First-principles data

| crystal | case | method | remark | E_vac − E_CBM [eV] |
|---|---|---|---|---|
| molybdenum disulphide | 2D form, uniaxial strain of +1.5% in the sheet plane, transverse to the shortest primitive vector | HSE06 hybrid DFT | - | 4.36 |
| Bi2InSbTe6 | sheet | r2SCAN+D3(BJ) | doubtful | 4.53 |
| tin monosulfide | 2D form, ε_biax = +1.5% in plane | HSE06@PBE | - | 2.91 |
| InGaSSe | 2D form, ε_biax = -0.5% in plane | DFT (PBEsol) | doubtful | 4.39 |